Computed values

* a 4-atom Re cluster on bare NiAl(110), lowest heaped or upright form: r2SCAN+rVV10 shortest Re-Re internuclear distance in the cluster 2.27 angstrom, min. distance to a surface nickel atom 2.46 angstrom, cluster charge by Bader (QTAIM) partitioning -0.94 e, Hirshfeld-partitioned net spin moment on the supported cluster 0.5 μB, metal–support adhesion energy of the whole cluster, with the free cluster held in its adsorbed shape (positive if bound) 9.59 eV
* Re_4 on clean C54 TiSi2(001), lowest flat-lying form: r2SCAN+rVV10 (remark: the thin slab distorts; the surface is metastable, as it has a lower form) shortest Re-Re internuclear distance in the cluster 2.43 angstrom, min. distance to a surface silicon atom 2.37 angstrom, cluster charge by Bader (QTAIM) partitioning -2.29 e, Hirshfeld-partitioned net spin moment on the supported cluster 0.0 μB, metal–support adhesion energy of the whole cluster, with the free cluster held in its adsorbed shape (positive if bound) 15.64 eV